DFT results

Sr2ZrSnO6 (P4/mmm); TPSS; calculated band-gap energy 3.51 eV
MoVSe4 (P-6m2); vdW-DF-cx; maximum local spin moment 0.875 Bohr magnetons
ThBi3 (Pm-3m); PET-OMat-S (machine-learned potential); formation energy -0.30 eV/atom
WVSeSTe2 (P3m1), 2 + 2 superlattice; PBE+D3(BJ); density ρ 7.977 g/cc; average nearest-neighbor distance 2.531 Å; a 3.359 Å; c-axis length 25.61 Å; average distance between S and its 3 nearest neighbours 2.388 Å; average distance between Se and its 3 nearest neighbours 2.501 Å
AgLi2Mg (No. 123), 1 + 1 superlattice; DFT-PBEsol; K0 36 GPa
InGaS2, sheet, two layers, parallel, S over a hollow; PBE+D3(BJ); a 3.720 Å; average nearest-neighbor distance 2.442 Å; out-of-plane distance between the outermost atoms 12.84 Å; spacing d between monolayer centers in the bilayer 7.897 Å
SeTeW, ultrathin sheet, two layers, turned 180°, Se over a hollow; vdW-DF-cx (remark: doubtful); conduction band minimum below the vacuum level 3.45 eV
TiTaN (Cmmm); DFT-PBE; average volume per atom 13.0 Å3/atom
MoN4Nb2Ti (No. 164), 2 + 2 superlattice; DFT-PBE; average volume per atom 10.4 Å3/atom
BeBrCl (No. 46), 1 + 1 superlattice; PBE+D3(BJ); average volume per atom 24.4 Å3/atom
TaSe2, sheet; r²SCAN+rVV10; formation energy -0.85 eV/atom
S2Ta, ultrathin sheet, two layers, turned 180°, S over S; DFT-r2SCAN; work function 5.14 eV
AgIn2NaSe4 (No. 7), 2 + 2 superlattice; DFT-r2SCAN; average distance between Ag and its 4 nearest neighbours 2.697 Å; average distance between Na and its 4 nearest neighbours 2.798 Å
InGaSbBi (R3m), 4 + 4 superlattice; PET-MAD-S 1.6 (machine-learned potential); formation energy -0.12 eV/atom
Si2TaZr (No. 31); DFT-PBEsol; average volume per atom 16.2 Å3/atom
Fe2CoPt3Rh2 (Pmm2); DFT-PBEsol; DOS within ~0.4 eV of EF 0.986 states/eV per atom; degree of spin polarisation around EF -8.62 %; maximum local spin moment 3.150 Bohr magnetons